Boltzmann equation in r2SCAN, with Hg's mass set to 65 run on stannite Cu2HgGeTe4 in I-42m, temperature: 300, mass of: Hg, mass: 65.0 (remark: without scattering by electrons) finished: κL along b at 300 K (r2SCAN, phonon BTE, modified mass for one element) = 4.86 W/m·K, r²SCAN Boltzmann transport lattice thermal conductivity κ_lat along c at 300 K with an artificial mass for one element = 3.87 W/m·K
Boltzmann equation in r2SCAN, with Si's mass set to 92.9 run on Nb3SiN in Cmcm, orthorhombic, temperature: 300, grain: 20, mass of: Si, mass: 92.9 (remark: without scattering by electrons; metallic, and in good metals electrons carry most of the heat; the lattice part leaves out scattering by electrons, so may be too high) finished: κL along b at 300 K (r2SCAN, phonon BTE, modified mass for one element) = 10.36 W/m·K, r²SCAN Boltzmann transport lattice thermal conductivity κ_lat along c at 300 K with an artificial mass for one element = 19.22 W/m·K, κl,avg (T = 300 K, grain size 20 nm, BTE/r2SCAN, mass of one species altered) = 5.83 W/m·K
Boltzmann equation in r2SCAN+rVV10, with Te's mass set to 64 run on La5AuTe4 in I4/m, tetragonal, temperature: 300, mass of: Te, mass: 64.0 (remark: without scattering by electrons; metallic, and in good metals electrons carry most of the heat; the lattice part leaves out scattering by electrons, so may be too high) finished: κL along b at 300 K (r2SCAN, phonon BTE, modified mass for one element) = 6.87 W/m·K, r²SCAN Boltzmann transport lattice thermal conductivity κ_lat along c at 300 K with an artificial mass for one element = 12.29 W/m·K
Boltzmann equation in r2SCAN, with Ga's mass set to 165 run on Cu3GaS4 in I-42m, tetragonal, temperature: 300, mass of: Ga, mass: 165.0 (remark: without scattering by electrons; metallic, and in good metals electrons carry most of the heat; the lattice part leaves out scattering by electrons, so may be too high) finished: κL along b at 300 K (r2SCAN, phonon BTE, modified mass for one element) = 16.75 W/m·K, r²SCAN Boltzmann transport lattice thermal conductivity κ_lat along c at 300 K with an artificial mass for one element = 17.61 W/m·K